Task: estimate the DFT (r2SCAN) result for DyAl3 [P63/mmc].
Answer: shear modulus G 68.3 GPa, Young's modulus (Y) 160 GPa, Poisson's ratio (μ) 0.17, mass density 5.30 g/cm^3, bulk modulus under hydrostatic loading 80.8 GPa and universal anisotropy factor A_U 0.09
Experimentally, DyAl3 (phase not stated) has a density of 5.267 g/cm³ (X-ray density).

Q: What does DFT (r2SCAN) give for Sc2NiP [P21/m, monoclinic]?
A: The shear modulus G is 68.6 GPa, the Young's modulus (Y) is 171 GPa, the Poisson's ratio (μ) is 0.25, the mass density is 4.44 g/cm^3, the bulk modulus under hydrostatic loading is 112 GPa and the universal anisotropy factor A_U is 0.11.

Task: estimate the DFT (r2SCAN) result for Sc4Mg [I4/mmm, tetragonal].
Answer: shear modulus G 31.9 GPa, Young's modulus (Y) 79.7 GPa, Poisson's ratio (μ) 0.25, mass density 2.75 g/cm^3, bulk modulus under hydrostatic loading 52.9 GPa and universal anisotropy factor A_U 2.4

Task: estimate the DFT (r2SCAN) result for Ni6RuCu [P4/mmm, tetragonal].
Answer: shear modulus G 91.7 GPa, Young's modulus (Y) 240 GPa, Poisson's ratio (μ) 0.31, mass density 9.62 g/cm^3, bulk modulus under hydrostatic loading 212 GPa and universal anisotropy factor A_U 1.1

Task: estimate the r2SCAN+U result for V2OF4 [C2/c, monoclinic].
Answer: shear modulus G 43.9 GPa, Young's modulus (Y) 113 GPa, Poisson's ratio (μ) 0.28, mass density 3.93 g/cm^3, bulk modulus under hydrostatic loading 80.5 GPa and universal anisotropy factor A_U 1.7

Task: estimate the DFT (r2SCAN) result for antiperovskite Mg3PN.
Answer: shear modulus G 85.9 GPa, Young's modulus (Y) 200 GPa, Poisson's ratio (μ) 0.17, mass density 2.74 g/cm^3, bulk modulus under hydrostatic loading 100 GPa and universal anisotropy factor A_U 0.01

Task: estimate the DFT (r2SCAN) result for CuFe2Rh3S8 [R3m, rhombohedral].
Answer: shear modulus G 46.4 GPa, Young's modulus (Y) 121 GPa, Poisson's ratio (μ) 0.31, mass density 5.15 g/cm^3, bulk modulus under hydrostatic loading 105 GPa and universal anisotropy factor A_U 0.04

Task: estimate the r2SCAN+rVV10 result for Sr5In2Bi6 [Pbam, orthorhombic].
Answer: shear modulus G 21.0 GPa, Young's modulus (Y) 51.9 GPa, Poisson's ratio (μ) 0.24, mass density 6.94 g/cm^3, bulk modulus under hydrostatic loading 32.6 GPa and universal anisotropy factor A_U 0.08

Task: estimate the DFT (r2SCAN) result for LaCuAl11 [C2/m, monoclinic].
Answer: shear modulus G 36.4 GPa, Young's modulus (Y) 95.6 GPa, Poisson's ratio (μ) 0.32, mass density 3.70 g/cm^3, bulk modulus under hydrostatic loading 85.5 GPa and universal anisotropy factor A_U 0.66

Q: What does DFT (r2SCAN) give for La2Ni3AuGa4 [P-4m2, tetragonal]?
A: The shear modulus G is 21.1 GPa, the Young's modulus (Y) is 59.5 GPa, the Poisson's ratio (μ) is 0.41, the mass density is 8.48 g/cm^3, the bulk modulus under hydrostatic loading is 105 GPa and the universal anisotropy factor A_U is 6.0.

Task: estimate the DFT (r2SCAN) result for MgBeS2 [Cm, monoclinic].
Answer: shear modulus G 35.0 GPa, Young's modulus (Y) 90.8 GPa, Poisson's ratio (μ) 0.30, mass density 2.22 g/cm^3, bulk modulus under hydrostatic loading 74.7 GPa and universal anisotropy factor A_U 0.77

Q: What does DFT (r2SCAN) give for Nb3Mo7 [C2/m]?
A: The shear modulus G is 103 GPa, the Young's modulus (Y) is 270 GPa, the Poisson's ratio (μ) is 0.31, the mass density is 9.71 g/cm^3, the bulk modulus under hydrostatic loading is 243 GPa and the universal anisotropy factor A_U is 0.47.

Task: estimate the DFT (r2SCAN) result for Ca2GeN2 [P42/mbc].
Answer: shear modulus G 60.1 GPa, Young's modulus (Y) 146 GPa, Poisson's ratio (μ) 0.22, mass density 3.85 g/cm^3, bulk modulus under hydrostatic loading 86.1 GPa and universal anisotropy factor A_U 0.01

Task: estimate the DFT (r2SCAN) result for Sc2MnAl3 [R-3m, rhombohedral].
Answer: shear modulus G 75.6 GPa, Young's modulus (Y) 177 GPa, Poisson's ratio (μ) 0.17, mass density 3.53 g/cm^3, bulk modulus under hydrostatic loading 90.2 GPa and universal anisotropy factor A_U 0.00

Task: estimate the DFT (r2SCAN) result for ordered Hf0.5Zr4.5Al [P4/mmm, tetragonal].
Answer: shear modulus G 48.7 GPa, Young's modulus (Y) 125 GPa, Poisson's ratio (μ) 0.28, mass density 6.70 g/cm^3, bulk modulus under hydrostatic loading 96.8 GPa and universal anisotropy factor A_U 0.93

Q: What does r2SCAN+rVV10 give for La2AsTe [R-3m]?
A: The shear modulus G is 36.5 GPa, the Young's modulus (Y) is 92.4 GPa, the Poisson's ratio (μ) is 0.27, the mass density is 6.33 g/cm^3, the bulk modulus under hydrostatic loading is 65.7 GPa and the universal anisotropy factor A_U is 1.8.